Calculated properties

| Crystal | Symmetry | Case | Functional | Remark | Result |
|---|---|---|---|---|---|
| Cu | Fm-3m | under [111] uniaxial compressive stress | r²SCAN | - | true compressive stress (at 12% compressive strain) 26.9 GPa |
| Co | P6₃/mmc | under [10-10] uniaxial compressive stress | r²SCAN | - | true compressive stress (at 0.8% compressive strain) 1.40 GPa; true compressive stress (at 1.4% compressive strain) 2.50 GPa; true compressive stress (at 1.7% compressive strain) 3.04 GPa; true compressive stress (at 2% compressive strain) 3.60 GPa; true compressive stress (at 2.5% compressive strain) 4.33 GPa; true compressive stress (at 3% compressive strain) 4.69 GPa |
| N1 Ti1 | Fm-3m | under [100] uniaxial compressive stress | PBEsol | past the first instability in r2SCAN | true compressive stress (at 14% compressive strain) 186.1 GPa; true compressive stress (at 16% compressive strain) 234.8 GPa; true compressive stress (at 18% compressive strain) 289.8 GPa; true compressive stress (at 20% compressive strain) 353.2 GPa; true compressive stress (at 22% compressive strain) 420.0 GPa; true compressive stress (at 24% compressive strain) 481.0 GPa |
| Si2 W1 | I4/mmm | C11b, compression ∥ [001], all other σij = 0 | r²SCAN | past the first instability in r2SCAN | true compressive stress (at 18% compressive strain) 170.2 GPa; true compressive stress (at 20% compressive strain) 202.9 GPa; true compressive stress (at 22% compressive strain) 243.9 GPa; true compressive stress (at 24% compressive strain) 291.3 GPa; true compressive stress (at 26% compressive strain) 344.6 GPa; true compressive stress (at 28% compressive strain) 402.9 GPa |
| Li1 Nb1 O3 | R3c | LiNbO₃-type phase, compressed in the [10-10] direction under uniaxial stress conditions | RPBE | - | true compressive stress (at 0.8% compressive strain) 1.04 GPa; true compressive stress (at 2% compressive strain) 2.83 GPa; true compressive stress (at 4% compressive strain) 6.31 GPa; true compressive stress (at 6% compressive strain) 10.2 GPa; true compressive stress (at 8% compressive strain) 14.4 GPa; true compressive stress (at 10% compressive strain) 18.9 GPa |
| Mo1 Si2 | I4/mmm | C11b, compression ∥ [110], all other σij = 0 | PBEsol | past the first instability in r2SCAN | true compressive stress (at 20% compressive strain) 71.5 GPa |
| O2 Si1 | P3₁21 | low-quartz structure, compression ∥ [10-10], zero lateral and shear stresses | r²SCAN | - | true compressive stress (at 23% compressive strain) 26.4 GPa; true compressive stress (at 24% compressive strain) 25.0 GPa |
| GaN | P63mc | wurtzite structure, in compression along [2-1-10], other stresses relaxed | RPBE | - | true compressive stress (at 0.8% compressive strain) 2.18 GPa; true compressive stress (at 2% compressive strain) 5.58 GPa; true compressive stress (at 4% compressive strain) 11.5 GPa; true compressive stress (at 6% compressive strain) 18.0 GPa; true compressive stress (at 8% compressive strain) 25.0 GPa; true compressive stress (at 10% compressive strain) 32.7 GPa |
| Al2 O3 | R-3c | corundum structure, uniaxial compression along [2-1-10], all other stress components relaxed | r²SCAN | - | true compressive stress (at 12% compressive strain) 45.2 GPa; true compressive stress (at 13% compressive strain) 45.1 GPa; true compressive stress (at 14% compressive strain) 37.1 GPa |
| Rh | Fm-3m | under [111] uniaxial compressive stress | PBEsol | - | true compressive stress (at 0.8% compressive strain) 4.25 GPa; true compressive stress (at 2% compressive strain) 11.0 GPa; true compressive stress (at 4% compressive strain) 23.2 GPa; true compressive stress (at 6% compressive strain) 36.4 GPa; true compressive stress (at 8% compressive strain) 49.7 GPa; true compressive stress (at 10% compressive strain) 62.5 GPa |
| Ru | P6₃/mmc | under [10-10] uniaxial compressive stress | RPBE | past the first instability in r2SCAN | true compressive stress (at 11.5% compressive strain) 60.3 GPa; true compressive stress (at 12% compressive strain) 60.4 GPa; true compressive stress (at 12.5% compressive strain) 59.0 GPa |
| C | Fd-3m | under [111] uniaxial compressive stress | r²SCAN | - | true compressive stress (at 0.8% compressive strain) 10.2 GPa; true compressive stress (at 2% compressive strain) 26.3 GPa; true compressive stress (at 4% compressive strain) 55.7 GPa; true compressive stress (at 6% compressive strain) 88.2 GPa; true compressive stress (at 8% compressive strain) 123.8 GPa; true compressive stress (at 10% compressive strain) 162.5 GPa |